Simulation summary

AgNa3O2 (space group #72), C at the O position (C(O)), in the growth environment that most promotes this defect by r2SCAN with HSE06 band edges -> defect formation enthalpy with the Fermi energy at midgap 9.06 eV
MoPt2-type Pt2V, (011) surface plane, Pt termination above V by r2SCAN meta-GGA -> m_loc of the uppermost V sites 1.44 μB
rhombohedral gallium fluoride, Zn at the Ga position (Zn(Ga)) by r2SCAN with HSE06 band edges (remark: further charges may be stable) -> (1-/0) level relative to the valence band maximum 3.69 eV, (1-/0) level's depth below the conduction band minimum 4.05 eV
V2MnAg2SrO8 (space group #15), (001) surface plane, half a layer of SrO2 termination above V, O, AgO, O, Mn, O, AgO, O, V, SrO2 and V by r2SCAN+U -> surface energy per unit area 0.71 J/m2
marcasite-type ruthenium diantimonide, Sn at the Sb position (Sn(Sb)), in the growth environment that most promotes this defect by r2SCAN with HSE06 band edges (remark: further charges may be stable) -> formation energy in the +1 charge state with the Fermi level at the valence band maximum 0.56 eV, formation energy in the -1 charge state with the Fermi level at the valence band maximum 0.75 eV
lithium hexafluoroantimonate (LiSbF6) (space group #148), S at the F position (S(F)) by r2SCAN with HSE06 band edges (remark: further charges may be stable) -> (2+/3+) level relative to the valence band maximum 2.01 eV, (2+/3+) level's depth below the conduction band minimum 5.75 eV, (1+/2+) level relative to the valence band maximum 2.82 eV, (1+/2+) level's depth below the conduction band minimum 4.94 eV, (0/1+) level relative to the valence band maximum 3.44 eV, (0/1+) level's depth below the conduction band minimum 4.33 eV
Y3O4Br (space group #63), Cl at the O position (Cl(O)), on the 4c site with fractional coordinates (0, 0.57, 0.25) by HSE06 hybrid DFT (remark: further charges may be stable) -> (0/1+) level relative to the valence band maximum 5.01 eV, (0/1+) level's depth below the conduction band minimum 0.76 eV, (1-/0) level relative to the valence band maximum 5.35 eV, (1-/0) level's depth below the conduction band minimum 0.42 eV
Ni4Ti3Sb4 (space group #121), (001) surface plane, TiSb2 termination above 2 Ni, from the bulk band edges by r2SCAN meta-GGA -> CBM depth below vacuum 4.18 eV